Simulation summary

At the vdW-DF-cx level, Rb2PdI6 [I4/m] shows a calculated gap between filled and empty levels of 0.145 eV. According to DD-r2SCANH, neutral Br_Mn in RbMnCl2Br [I4/mcm] (40-atom simulation cell) (remark: doubtful) has a calculated gap between filled and empty levels of 1.132 eV. At the r2SCAN+D3(BJ) level, Au substituting for Mg in Rb3MgH5 [I4/mcm] (1 in 4) shows a calculated gap between filled and empty levels of 0.464 eV. According to vdW-DF-C09, neutral O_i in Y2In3Al3N8 [P-4] (32-atom simulation cell) has a calculated gap between filled and empty levels of 0.493 eV. At the HSE06+D3(BJ) level, neutral Mg_i in MgCd2SnO4 [Amm2] (32-atom simulation cell) shows a calculated gap between filled and empty levels of 0.000 eV, a net spin moment of the cell of 0.000 μB and a largest spin moment on one atom of 0.000 μB. At the DFT-HSE06 level, Bi3Te2S [P-3m1] shows a calculated gap between filled and empty levels of 0.017 eV. At the AM05 level, Ba substituting for K (8-fold site) in K2As3 [Fmmm] (1 in 12) shows a calculated gap between filled and empty levels of 0.000 eV. According to DFT (LDA), Co substituting for Si (site 7 of 10) in SnGeSi10 [Pmm2] (1 in 20) has a calculated gap between filled and empty levels of 0.000 eV. According to DD-RSH-CAM, Ta_Hf in HfTi3Si2C6 [P3m1] (on 1 of 4 sublattice sites) has a calculated gap between filled and empty levels of 0.000 eV, a net spin moment of the cell of 1 μB and a largest spin moment on one atom of 0.084 μB. According to DFT-HSE06, Pd substituting for Ru in ZrRuIrAl [F-43m] (1 in 8) has a calculated gap between filled and empty levels of 0.000 eV. At the DFT-PBEsol level, stannite Cu2CdGeSe4 (remark: doubtful: the k-points may have missed a band edge, or a crossing of bands) shows a calculated gap between filled and empty levels of 0.021 eV. At the TASK level, neutral O_i in SrGa2O4 [Ama2] (42-atom simulation cell) shows a calculated gap between filled and empty levels of 1.446 eV. At the DD-RSH-CAM level, P substituting for S (next to 2 Ac, 1 La and 3 Rb) in Rb2AcLaS4 [P2/m] (1 in 16) shows a calculated gap between filled and empty levels of 2.040 eV, a net spin moment of the cell of 1 μB and a largest spin moment on one atom of 0.653 μB. According to PBEsol+U, Cd_Ga in GaBAs2 [P3m1] (on 1 of 9 sublattice sites) has a calculated gap between filled and empty levels of 0.000 eV. At the r2SCAN+D3(BJ) level, neutral Va_S in ScAsS [P4/nmm] (48-atom simulation cell) (remark: doubtful: the moment doesn't fit the electron count, so bands are partly filled on this k-mesh) shows a calculated gap between filled and empty levels of 0.000 eV. According to Hartree-Fock, neutral C_i in CdHgC4N4S4 [P1] (28-atom simulation cell) has a calculated gap between filled and empty levels of 8.558 eV. According to DFT (LDA), Ag substituting for Pb (site 3 of 4) in Pb4Sn3S7 [C2] (1 in 8) has a calculated gap between filled and empty levels of 0.000 eV. At the PBEsol+D3(BJ) level, neutral Sb_Al (site 2 of 2) in GaAl3Sb4 [Pmm2] (32-atom simulation cell) shows a calculated gap between filled and empty levels of 0.031 eV. At the DFT-r2SCAN level, neutral Va_In (site 2 of 3) in In5P3Sb2 [C2] (30-atom simulation cell) shows a calculated gap between filled and empty levels of 0.000 eV. According to DFT-PBEsol, Pb_In (next to 4 As) in In5NAs4 [I-4] (on 1 of 20 sublattice sites) has a calculated gap between filled and empty levels of 0.000 eV. At the DFT-HSE06 level, Sb substituting for P in CaAuP [P63/mmc] (1 in 8) shows a calculated gap between filled and empty levels of 0.000 eV. According to DFT-HSE06, Bi substituting for Te (site 5 of 7) in Cd5Zn2Te7 [R3m] (1 in 21) has a calculated gap between filled and empty levels of 0.000 eV. At the DFT-PBEsol level, Zr_V (next to 3 F and 3 O) in V4O3F5 [Imm2] (on 1 of 12 sublattice sites) shows a calculated gap between filled and empty levels of 0.000 eV. According to OFR2, neutral Zr_i in ZrSi2C3 [Pmm2] (24-atom simulation cell) has a calculated gap between filled and empty levels of 0.000 eV.